First-principles data

- solid Ag3(C10H10F7N2)3 (C10H10F7N2 has SMILES CC(C)(C)c1cc(C(F)(F)C(F)(F)C(F)(F)F)n[n-]1), molecular crystal, space group P21/c, 4 formula units per primitive cell, an ordered model of a disordered crystal: rev-vdW-DF2 mean Ag-N bond length 2.079 Å, shortest intermolecular N-H contact 2.55 Å, shortest intermolecular F-C contact 2.98 Å, shortest intermolecular H-H contact 2.16 Å, shortest intermolecular Ag-C contact 3.38 Å